Crystal & Case & Functional & Remark & log10 uptake-rate ratio, Cu(111) over SiO$_{2}$, at 250 °C (lower bound) & log10 uptake-rate ratio, Cu(111) over SiO$_{2}$, at 350 °C (lower bound) & Upper limit of log10(R_Cu(111)/R_SiO$_{2}$) for uptake at 250 °C & Upper limit of log10(R_Cu(111)/R_SiO$_{2}$) for uptake at 350 °C \\
\hline
bare Cu(111) versus amorphous SiO2 with 4.1 OH per nm² & initial uptake of HfCl4 after the inhibitor butyl(dimethylamino)dimethylsilane (100 Pa; a layer with a one-molecule gap in each cell wherever it stays), precursor at 10 Pa & transition-state theory on r2SCAN+rVV10 (no better than guessing on published processes) & this method missed its lab check on sticking probabilities; first steps on ideal surfaces, not a film's selectivity; one patch of a glass that a learned potential made; the limits are for a further step that takes 1 s or no time; the slab has a lower form; this approach missed its lab check on selectivity; uptake on Cu(111) is rough; uptake on SiO2 may be too high & -1.5 & -5.5 & 1.2 & 1.7 \\